With PBE, we obtain for MgSnBi₂(112̄0) surface (space group R3m) (4.8 Å thick film) an ionization energy of 4.64 eV.

With r²SCAN, we obtain for Cd_{In} in Sc₂InN₃ (space group P3̄m1) (1-in-8 replacement) a lattice constant a of 3.237 Å, a lattice constant c of 15.64 Å, a mean distance from the doped site to its 6 nearest neighbours of 2.382 Å and a change in volume per atom of 0.278 %.